Calculated properties

Sc8C4O (R-3m, rhombohedral) by DFT-r2SCAN → worst-axis resistivity scaling figure of merit ρ_0 × λ 145 ×10⁻¹⁶ Ω m²
GdCuAs2 (P4/nmm) by DFT-r2SCAN → worst-axis resistivity scaling figure of merit ρ_0 × λ 753 ×10⁻¹⁶ Ω m²
Zr2NiP (Amm2, orthorhombic) by DFT-r2SCAN → worst-axis resistivity scaling figure of merit ρ_0 × λ 24.4 ×10⁻¹⁶ Ω m²
Ni2Se3 (R-3c, rhombohedral) by DFT-r2SCAN → worst-axis resistivity scaling figure of merit ρ_0 × λ 21.2 ×10⁻¹⁶ Ω m²
Sc2HfCo (Pnma) by DFT-r2SCAN → worst-axis resistivity scaling figure of merit ρ_0 × λ 33.2 ×10⁻¹⁶ Ω m²
Hf4Al11Si (Pmmm, orthorhombic) by DFT-r2SCAN → worst-axis resistivity scaling figure of merit ρ_0 × λ 28.2 ×10⁻¹⁶ Ω m²
Ce2CoGa9Ge2 (P4/nmm, tetragonal) by DFT-r2SCAN → worst-axis resistivity scaling figure of merit ρ_0 × λ 69.2 ×10⁻¹⁶ Ω m²
TiV6W (Amm2, orthorhombic) by DFT-r2SCAN → worst-axis resistivity scaling figure of merit ρ_0 × λ 15.0 ×10⁻¹⁶ Ω m²
UOsB4 (Cmmm, orthorhombic) by DFT-r2SCAN → worst-axis resistivity scaling figure of merit ρ_0 × λ 26.7 ×10⁻¹⁶ Ω m²
Y2Rh3IrSi4 (P-4m2) by DFT-r2SCAN → worst-axis resistivity scaling figure of merit ρ_0 × λ 24.7 ×10⁻¹⁶ Ω m²
NbMnB (Pmma, orthorhombic) by DFT-r2SCAN → worst-axis resistivity scaling figure of merit ρ_0 × λ 28.6 ×10⁻¹⁶ Ω m², transport spin polarization 25 %
Ca8PdAu2 (C2/m, monoclinic) by DFT-r2SCAN → worst-axis resistivity scaling figure of merit ρ_0 × λ 38.2 ×10⁻¹⁶ Ω m²